Computed values

With r2SCAN, we obtain for an In atom (bonded to 6 O; to 5 O without the defect; 3.83 Å from the defect) at an O vacancy holding two H (charge 0; as two H on metals; the missing O was bonded to 2 In and 2 Ga; nearest metals Ga at 2.2 Å, Ga at 2.2 Å, In at 2.3 Å, In at 2.8 Å and In at 3.4 Å) in amorphous indium gallium oxide with an atomic In:Ga ratio of 1:1 (remark: not checked against measurements; a learned potential made the glass; with the core hole its sign may differ) an initial-state In 1s binding-energy shift (relative to its element's mean in the defect-free film) of -0.14 eV and an initial-state In 1s binding-energy shift (relative to the same atom without the defect) of -0.04 eV.
Calculations on H2O adsorbed on Rh(211) precovered with 1.7 (MeCp) per nm² (1.78 nm² cell) with r2SCAN+rVV10//rev-vdW-DF2 (remark: the same calculation in rev-vdW-DF2 missed its lab check on clean surfaces; the layer rearranges into a lower form than its reference; the slab's lower magnetic state isn't used; the clean surface's cell may differ in width) yield a change in adsorption energy from the clean surface (positive if weaker) of 0.13 eV.
Calculations on the reactant complex of the gas-phase ligand exchange YCl3 + SiH(CH3)3 → YHCl2 + SiCl(CH3)3 (singlet) with ωB97M-V//ωB97X-D3(BJ) (remark: not checked against measurements) yield an enthalpy at 298 K relative to the separated reactants of -64.2 kJ/mol.
With r2SCAN ΔSCF on r2SCAN+rVV10 geometries, we obtain for a surface O atom (bonded to Si, and to Hf of the adsorbate; 3.2 Å below the adsorbate-free surface's top heavy atom) beside reacted Hf(OMe)4 (turned into C4H13HfO4 (with H from the slab, on O)) on amorphous SiO$_{2}$ with surface densities of 2.1 OSi(CH3)3 and 2.1 OH per nm² (adsorption density 0.69 nm⁻²) (remark: its lab check passed, but had no case like this; one small patch, and a learned potential made the glass; the surface is metastable, as it has a lower form; other products may be lower) a core-level O 1s binding energy (from the vacuum level of the adsorbate-free surface, calibrated to one measured line) of 535.42 eV, a core-level O 1s binding-energy shift (relative to the substrate's own line) of -2.16 eV, an initial-state part of the O 1s shift (relative to the substrate's own line) of -1.65 eV and a final-state (screening) part of the O 1s shift (relative to the substrate's own line) of -0.51 eV.
Calculations on a technetium-for-gallium substitution in gallium(III) phosphide (GaP) (ground-state configuration in each charge state) with DD-r2SCAN (remark: not checked against measurements) yield a relaxation volume (charge 0) of -2.2 Å³, a slope of the formation energy with tensile biaxial strain in the (001) plane (charge 0) of 15 meV/% and a slope of the formation energy with tensile strain under uniaxial stress along [110] (charge 0) of 7 meV/%.
Calculations on interstitial vanadium (V, which isn't a vacancy) in diamond-cubic Ge (Fd-3m) (at the measured lattice, charge +1, spin 2, about Td symmetry, nucleus: Ge with 4 Ge at 2.44 to 2.45 Å, 6.19 Å from the atom with the most spin, mean of 12 alike) with DD-PBE0 on HSE06 geometries (remark: a mean over unlike nuclei or directions) yield a net spin on the atom (in its Voronoi cell) of 0.005 electrons.
Calculations on AlH(N(CH3)2) adsorbed on Al/Cu-terminated θ-CuAl2(101) with rev-vdW-DF2 (remark: this method missed its lab check) yield a formation energy (against Al(s), CH4(g), NH3(g) and H2(g)) of 0.63 eV.
Calculations on the reaction HfBr4* → HfBr3* + Br* on Hf/N-terminated HfN(100) with RPBE//rev-vdW-DF2 yield an activation barrier from the adsorbed reactant of 0.91 eV and an energy of the transition state relative to the gas-phase reactant of -1.70 eV.
With ωB97M-V//ωB97X-D3(BJ), we obtain for the gas-phase ion-pair formation e⁻ + Si(NMe2)(OH) → Si(OH)⁻ + NMe2⁺ (rearranged) + e⁻ (remark: not checked against measurements) a thermochemical threshold energy at 0 K of 9.49 eV.
Calculations on the second transition state in the aqueous cleavage of the Si-O bond of Si(OH)3-OH by water (helped by H2SO4) (3 further explicit waters, etchant at 1 mol/L, its parts already together, associative path; at this point: H transfer) with ωB97M-V/SMD//B3LYP-D4 yield a Si-O Wiberg bond order (bond to the leaving group) of 0.39, an intrinsic atomic orbital charge on the central Si of 1.90 e and an intrinsic atomic orbital charge on the leaving O of -0.70 e.
Calculations on a gain peak (mostly the N-H stretch of weakly hydrogen-bonded NH bonded to Ru and Si) in the infrared difference spectrum (after less before, reacting groups only, field normal to the surface, 20 cm-1 line width) of the step N-H* + RuCp2 → N-Ru(C5H5)* + CpH on β-Si$_{3}$N$_{4}$(0001) with 6.0 NH$_{2}$/nm² and 6.0 NH/nm² (cell area 1.5 nm²) with r2SCAN+rVV10 (remark: such values missed their lab check in r2SCAN+rVV10; the product may have lower forms) yield a harmonic wavenumber of 3532 cm-1.
With r2SCAN, we obtain for a single He atom inserted into amorphous Ta$_{2}$N (in one cell, at the highest saddle of the easiest endless path, with nearby atoms Ta 1.91, Ta 1.95, N 2.13, Ta 2.21 Å away, without zero-point energy) (remark: not checked against measurements; a cell of the glass isn't fully settled; the settled glass's own saddles weren't calculated, which makes the barrier unsure; for H in metallic glasses such barriers are mostly above the measured ones; a learned potential made the glass) an activation energy of permeation (per atom, from He gas) of 4.14 eV and an activation energy of diffusion of 2.91 eV.
With HSE06-D3(BJ)//r2SCAN+rVV10, we obtain for the etch step (*Br)(*P)InBr2 → the surface without it + InBr3(g) (InBr3 leaving; once the site has reacted with 3 Br2) on bare InP(110) (1.47 nm² cell) (remark: not checked against measurements) a reaction energy (to the separated products) of 1.78 eV and a desorption energy of the gaseous product of 2.28 eV.
With PBEsol on HSE06 geometries, we obtain for a complex of a magnesium-for-aluminum substitution and a magnesium-for-aluminum substitution in aluminium nitride (AlN) (charge 0, spin 1, about Cs symmetry, nucleus: Mg with 4 N at 1.99 to 2.19 Å, part of the defect, 2.19 Å from the atom with the most spin) (remark: the isotropic part lacks core polarization) an isotropic ²⁵Mg hyperfine coupling a of 2.15 MHz and an axial ²⁵Mg hyperfine coupling b (A∥ = a + 2b) of -0.61 MHz.
Calculations on C$_{2}$H$_{6}$/wz-ZnO(10$\bar{1}$0) (clean) (molecular adsorption, coverage 0.75 nm⁻²) with HSE06-D3//r2SCAN+rVV10 yield an adsorption energy (negative if bound) of -0.44 eV.
With rev-vdW-DF2//r2SCAN+rVV10, we obtain for SiMe4 adsorbed on bare hexagonal La2O3(0001) (molecular adsorption, coverage 0.83 nm⁻²) (remark: not checked against measurements) an adsorption energy (negative if bound) of -0.38 eV.
Calculations on an O atom (of a hydroxyl; neighbours In at 2.15 Å (which has 5 O), In at 2.34 Å (6 O), In at 2.52 Å (5 O); H at 0.978 Å; 0.98 Å from the defect) at interstitial H (charge +1; as a hydroxyl; nearest metals In at 2.6 Å, In at 2.7 Å, In at 2.8 Å, In at 2.9 Å and Ga at 3.1 Å) in a-In–Ga–Zn–O with cation ratio In:Ga:Zn = 4:2:3 with r2SCAN ΔSCF (remark: a learned potential made the glass; without the cell's charged background, about 0.2 eV higher per unit of positive charge) yield a core-level O 1s binding-energy shift (relative to its element's mean in the defect-free film) of 1.80 eV.
Calculations on an O atom (bonded to 1 In, 1 Ga and 2 Zn; 1.89 Å from the defect) at an O vacancy (charge 0; the missing O was bonded to 2 In and 2 Zn; nearest metals In at 1.8 Å, In at 1.9 Å, Zn at 2.0 Å, Zn at 2.6 Å and Ga at 3.7 Å) in a-In–Ga–Zn–O with cation ratio In:Ga:Zn = 5:1:6 with LAK on r2SCAN geometries (remark: such values missed their lab check; a learned potential made the glass) yield a quadrupole coupling C_Q of ¹⁷O of 1.56 MHz.
Calculations on Mo(cyclo[CCHCHCHCH])Cp adsorbed on Mo/Si-terminated tetragonal MoSi2(110) with rev-vdW-DF2 (remark: an adsorbate's ring lies on the surface, and has nearly left its metal) yield a shortest bond from adsorbate Mo to surface Si of 2.42 Å, a shortest bond from adsorbate Mo to surface Mo of 2.61 Å, a shortest bond from adsorbate C to surface Si of 2.35 Å, a shortest bond from adsorbate C to surface Mo of 2.33 Å, a longest Mo-C bond length within the adsorbate of 2.39 Å and a longest C-C bond length within the adsorbate of 1.45 Å.
Calculations on the aqueous conversion of [Bi(CH3N5)2(OH)2(H2O)2]⁺ (octahedral, singlet, ligand bound by 2 ring N, protonated at ring N ×2) to [Bi(CH2N5)(CH3N5)(OH)(H2O)3]⁺ (octahedral, singlet, ligand bound by 2 ring N, protonated at ring N) (balanced by liquid water; ligand, in any protonation state: 5-aminotetrazolate) with ωB97M-V/SMD//B3LYP-D4 with 12 explicit outer waters and a learned potential's vibrations (remark: not checked against measurements; unsure by about 10 kJ/mol) yield a standard Gibbs energy change at 25 °C of 14.0 kJ/mol.
Calculations on the step CH$_{3}$CH$_{2}$I* → C$_{2}$H$_{5}$* + I* on COD-precovered Ru(0001) (1.3 COD/nm²) (1.59 nm² cell, cod: 1,5-cyclooctadiene) with optB88-vdW//rev-vdW-DF2 (remark: the same calculation in rev-vdW-DF2 missed its lab check on clean surfaces' barriers; the clean surface's cell may differ in width; further bonds break past the saddle) yield an energy of the transition state less that on the clean surface, both relative to the gas of 0.19 eV.
Calculations on the reaction PH2C(CH3)3(g) → PHC(CH3)3* + H* (dissociative adsorption) at the two atoms of one dimer (bare As and bare As) on clean GaAs(001)(2×4)-β2 (for a top dimer in a 2.55 nm² periodic cell) with r2SCAN+rVV10 yield a length of the new P-As bond in the product of 2.33 Å and a length of the new H-As bond in the product of 1.51 Å.
With rev-vdW-DF2, we obtain for the band of the antisymmetric deformation of CH3 bonded to N (4 modes per cell) at the reacting site before the step O-H* + O-SiMe2(NMe2)* → (O)2SiMe2* + HNMe2 (earlier: SiMe2(NMe2)2 binds at O-H and loses NMe2 as HNMe2) on amorphous InGaZnO$_{4}$ surface carrying 6.9 × 10¹⁴ OH/cm² (cell area 1.2 nm²) (remark: not checked against measurements; one small patch, and a learned potential made the glass) an infrared intensity (per cell, field normal to the surface) of 3.9 km/mol.
With TASK, we obtain for H interstitial defect in the vicinity of the orthorhombic HfO$_{2}$(100)/a-Al$_{2}$O$_{3}$ interface (depth 0.7 Å in o-HfO$_{2}$ (from interface 1), 1 O neighbours at q = +1, 2 Hf neighbours at q = -1) (remark: one site in one model; shallow levels aren't counted; its depth differs with its charge) a stable charge with the Fermi level at the VBM of orthorhombic HfO2 of 1 e and a stable charge with the Fermi level at the CBM of orthorhombic HfO2 of -1 e.
With harmonic transition-state theory on rev-vdW-DF2, we obtain for the reaction SiH(CH3)3* → Si(CH3)3* + H* on Ir(111) precovered with 7.8 Cl per nm² (1.03 nm² cell) (remark: this method missed its lab check on clean surfaces' barriers; the search may have missed a lower arrangement of the layer; may be too fast, as any rise to the separated fragments isn't counted) a log10 of the forward rate constant in s⁻¹ (200 °C) of 6.4, a log10 of the forward rate constant in s⁻¹ (300 °C) of 7.1 and a log10 of the forward rate constant in s⁻¹ (400 °C) of 7.5.
Calculations on the reaction Ti(CH2)* → Ti* + CH2* on Si/Ti-terminated C54-TiSi2(131) (axes a < b < c) with r2SCAN+rVV10//rev-vdW-DF2 (remark: this method puts whole depositions too far uphill) yield a reaction energy (each species adsorbed separately) of -0.05 eV.
With r2SCAN+rVV10, we obtain for the reaction Ge-O + HCl → Ge-Cl + H-O of one molecule with one Ge-O bond in GeO$_{2}$ (amorphous) (in the product for a single 1.74 Å bond picked because its product lies low, with 4 O on the attacked Ge and 2 Ge on the leaving O at 136° to the bond) (remark: a learned potential made the glass; the attacked bond doesn't fully break) a Bader charge of the attacked Ge of 2.41 e, a Bader charge of the leaving O of -1.30 e, a Bader charge of the molecule's Cl of -0.52 e and a Bader charge of the transferred H of 0.69 e.
With harmonic transition-state theory on r2SCAN+rVV10//rev-vdW-DF2, we obtain for the reaction Al(N(CH3)2)2(Cp)* → Al(N(CH3)2)(Cp)* + N(CH3)2* on Al-terminated D023-ZrAl3(110) (remark: the same calculation in rev-vdW-DF2 missed its lab check on barriers) a log10 of the forward rate constant in s⁻¹ (200 °C) of 8.2, a log10 of the forward rate constant in s⁻¹ (300 °C) of 9.1, a log10 of the forward rate constant in s⁻¹ (400 °C) of 9.7, a log10 of the backward rate constant in s⁻¹ (300 °C, per site at unit coverages) of 2.6 and a log10 of the reaction probability per collision from the gas (300 °C) of 0.0.
Calculations on a Zn atom (neighbours O at 1.92, 1.96 and 1.97 Å; H at 1.87 Å; nearest metal In at 2.96 Å; 1.87 Å from the defect) at an O vacancy holding one H (charge +1; as H on metal; the missing O was bonded to 2 In and 1 Zn; nearest metals In at 2.0 Å, Zn at 2.1 Å, In at 2.1 Å, Zn at 2.9 Å and Ga at 3.6 Å) in amorphous In-Ga-Zn oxide (In:Ga:Zn = 2:1:2) with r2SCAN (remark: such values missed their lab check; a learned potential made the glass) yield a quadrupole coupling C_Q of ⁶⁷Zn of 27.3 MHz and a field-gradient asymmetry η of 0.20.
Calculations on an In atom (bonded to 5 O; 3.88 Å from the defect) at an O vacancy holding one H (charge -1; as H on metal; the missing O was bonded to 2 In and 2 Ga; nearest metals Ga at 1.6 Å, In at 2.1 Å, Ga at 2.2 Å, In at 2.8 Å and Zn at 3.4 Å) in a-In–Ga–Zn–O with cation ratio In:Ga:Zn = 3:2:1 with HSE06 on r2SCAN geometries (remark: such values missed their lab check, which had only other elements; a learned potential made the glass; it may ionize in a larger cell; metals trap two of the electrons, and in HSE06 such forms are almost never as stable as charge +1) yield a quadrupole coupling C_Q of ¹¹⁵In of 166 MHz.
Calculations on an O atom (bonded to 3 Ga; 2.90 Å from the defect) at an O vacancy (charge 0; the missing O was bonded to 4 Ga; nearest metals Ga at 1.5 Å, Ga at 2.0 Å, Ga at 2.3 Å, Ga at 2.4 Å and Ga at 3.3 Å) in amorphous indium gallium oxide with an atomic In:Ga ratio of 1:5 with r2SCAN (remark: such values missed their lab check; a learned potential made the glass) yield a quadrupole coupling C_Q of ¹⁷O of 5.27 MHz and a field-gradient asymmetry η of 0.46.
With DD-PBE0 on HSE06 geometries, we obtain for a complex of a germanium-for-gallium substitution and a manganese-for-gallium substitution in gallium(III) nitride (GaN) (charge 0, spin 5/2, about C1 symmetry, nucleus: Ga with 4 N at 1.91 to 1.96 Å, 3.18 Å from the atom with the most spin, the higher in isotropic coupling's size of 2 such) a quadrupole coupling eQVzz/h of ⁶⁹Ga of -9.31 MHz and a net spin on the atom (in its Voronoi cell) of 0.008 electrons.